DFT results

LiYbCu2P2 in P-3m1, no. 164 / r2SCAN meta-GGA / E_f: -0.83 eV per atom